Calculated properties

crystal	symmetry	system	method	remark	result
CsCl-type IrAl(110) / F (7.9 atoms/nm²) / CsCl-type IrAl(110) stack	-	listed from the bottom up, close-packed rows parallel	r2SCAN	this method missed its lab check; an idealized interface; the parted faces rebuild; a lower structure may exist	W_sep,min 2.50 J/m2
WSi2 on Si-terminated tetragonal WSi2(112) (thermal ALD, pulse order: W((CH3)3CN)2(N(CH3)2)2, SiH2Cl2)	-	doses: 10 Pa for 2 s then 100 Pa for 10 s, with 5 s purges	a mean-field microkinetic model on rev-vdW-DF2 (worse than guessing on published processes)	this model missed its lab check; growth from the precursor alone may be false; the model has no sink for the precursor's carbon, so any that stays limits growth; saturation is unsure, as dense layers rebuild the surface; no growth of WSi2, with solid Si3N4 favoured; that may be false, as this functional puts deposition too far uphill	net Si GPC at 100 °C 0.00 atoms/nm²; net W GPC at 100 °C 0.00 atoms/nm²; net Si GPC at 200 °C 0.00 atoms/nm²; net W GPC at 200 °C 0.00 atoms/nm²; net Si GPC at 400 °C 0.00 atoms/nm²; net W GPC at 400 °C 0.00 atoms/nm²
germanium	-	substitutional molybdenum, neutral, 2 unpaired electrons, 1e20 defects/cm³	r2SCAN + T-matrix and Boltzmann transport	this method missed its lab check; leaves out scattering by the defect's spin or reorientation	average phonon-defect scattering rate at 0.5 THz due to the mass difference only 0.0011 ns⁻¹; average phonon-defect scattering rate at 1 THz due to the mass difference only 0.022 ns⁻¹; average phonon-defect scattering rate at 1.5 THz due to the mass difference only 0.17 ns⁻¹; average phonon-defect scattering rate at 2 THz due to the mass difference only 1.6 ns⁻¹; average phonon-defect scattering rate at 3 THz due to the mass difference only 2.7 ns⁻¹; average phonon-defect scattering rate at 4 THz due to the mass difference only 1.0 ns⁻¹
As1 Pd2	Cmc21	r2SCAN structure, axes a < c < b	HSE06	-	v_F (Fermi-surface average) 5.46 ×10⁵ m/s
solid C8H18Ge2 (SMILES [CH3][Ge]([CH3])([CH3])[C]#[C][Ge]([CH3])([CH3])[CH3])	-	molecular crystal, space group P21/c, 2 formula units per primitive cell, hypothetical packing copied from the Si analogue	rev-vdW-DF2	this method missed its lab check on differences between like compounds; melting and decomposition are ignored; a very soft mode may overstate the entropy and pressure; this functional's sublimation energies depend on the pseudopotentials	vapour pressure at -50 °C expressed as log₁₀(p/Pa) -1.4; vapour pressure at 0 °C expressed as log₁₀(p/Pa) 1.9; vapour pressure at 25 °C expressed as log₁₀(p/Pa) 3.1; vapour pressure at 50 °C expressed as log₁₀(p/Pa) 4.1; sublimation temperature T_sub at a vapour pressure of 1 mmHg 278 K
TiSi2	Fddd	C54 structure, axes b < a < c, in tension along [110], other stresses relaxed	r2SCAN	not checked against measurements	critical engineering strain ε_c at peak tensile stress 14.6 %
gas-phase reaction Si(OH)(OtBu)3 → Si(OH)2(OtBu)2 + Me2C=CH2	-	-	transition-state theory on r2SCAN-D4//PBE0-D3(BJ)	not checked against measurements	log10[k∞(200 °C)/s⁻¹] -9.4; log10[k∞(300 °C)/s⁻¹] -5.3; log10[k∞(400 °C)/s⁻¹] -2.5
gas-phase reaction CaF2 → CaF + F	-	-	a collision-limit estimate on CCSD(T)//PBE0-D3(BJ)	not checked against measurements	log10 of an upper bound on the high-pressure rate constant in s⁻¹ at 200 °C -48.0; log10 of an upper bound on the high-pressure rate constant in s⁻¹ at 300 °C -36.8; log10 of an upper bound on the high-pressure rate constant in s⁻¹ at 400 °C -28.9
sodium- and aluminum-codoped wurtzite ZnO, with 8.33% and 8.33% of cation sites occupied, respectively	-	stress-free, one quasi-random Zn40Na4Al4O48 cell	LDA	the same calculation in r2SCAN+rVV10 missed its lab check	high-frequency dielectric constant perpendicular to the c axis 4.59; ion-clamped dielectric constant parallel to c 4.62
P63mc phase of ZnO incorporating 1.2×10²¹ Ga atoms per cm³ in place of 2.78% of its Zn atoms	-	periodic array of neutral dopants, at the undoped r2SCAN lattice, no spin-orbit coupling	LAK on r2SCAN geometries	not checked against measurements	ε_F − ε_c 1.181 eV
sinoite (disilicon dinitride oxide)	-	carbon–carbon defect pair (C(N)–C(N)), charge +1, spin 1/2, about C1 symmetry, nucleus: Si with 1 O at 1.62 Å, 2 N at 1.71 to 1.72 Å and 1 C at 1.83 Å, 1.83 Å from the atom with the most spin	PBEsol on HSE06 geometries	this charge is never the stable one; the isotropic part lacks core polarization	isotropic hyperfine interaction with the ²⁹Si nucleus 20.1 MHz; silicon-29 dipolar hyperfine coupling constant (A∥ − A_iso)/2 -0.84 MHz
gas-phase reaction Ag(hfac)(PH3) → Ag(hfac) + PH3	-	hfac: hexafluoroacetylacetonato	ωB97M(2)//PBE0-D3(BJ)	not checked against measurements	bond dissociation enthalpy (BDE) at 298 K 123.7 kJ mol⁻¹
amorphous In-Ga-Zn oxide (In:Ga:Zn = 3:1:1)	-	O atom (bonded to 4 In; 3.47 Å from the defect) at an O vacancy (charge +2; the missing O was bonded to 2 In and 2 Zn; nearest metals In at 2.0 Å, Zn at 2.3 Å, Zn at 2.3 Å, In at 3.0 Å and Zn at 3.4 Å)	r2SCAN	not checked against measurements; a learned potential made the glass; includes a lasting rearrangement of the glass; without the cell's charged background, about 0.2 eV higher per unit of positive charge; with the core hole its sign may differ	initial-state contribution to the O 1s binding energy shift from the average over O atoms in the defect-free film 0.53 eV; O 1s binding energy shift in the initial-state approximation, relative to the same atom without the defect 0.03 eV
aqueous half-reaction [Ti(OH)(H2O)5]³⁺ + e⁻ ⇌ [Ti(OH)(H2O)5]²⁺	-	-	PBE0-D3(BJ)/SMD//B3LYP-D4 with 12 explicit outer waters	the method's mean absolute error on like measurements is 0.19 V	E°_red (vs. SHE) 0.34 V
Y-doped antipolar orthorhombic Pbca ZrO2 with 6.25% Y on the cation sites and 1.56% charge-compensating O vacancies on the O sites	-	clamped to the polar phase's (111) plane at +1% biaxial strain, in its own lowest orientation, one quasi-random Zr30Y2O63 cell	r2SCAN+rVV10	-	average AIM (Bader) charge of Y 2.24 e; average AIM (Bader) charge of Zr 2.69 e; average AIM (Bader) charge of O -1.35 e
As1 Pd5 Tl1	P4/mmm	r2SCAN structure	r2SCAN + SOC + Boltzmann transport with a constant mean free path	not checked against measurements	[ρ(B) − ρ(0)]/ρ(0) (orbital, B ⊥ J, mean of three axes, Bλ = 100 T nm) 1.6 %; [ρ(B) − ρ(0)]/ρ(0) (orbital, B ⊥ J, mean of three axes, Bλ = 1000 T nm) 46 %; longitudinal orbital MR ratio [ρ(B) − ρ(0)]/ρ(0) at Bℓ = 100 T nm, three-axis mean 0.35 %; longitudinal orbital MR ratio [ρ(B) − ρ(0)]/ρ(0) at Bℓ = 1000 T nm, three-axis mean 10 %